Calculated properties

Calculations on tetragonal LaScGaN₃ (I4mm, no. 107) with PBE (remark: doubtful: it includes the strain energy of another functional's geometry) yield a formation enthalpy of -0.87 eV per atom.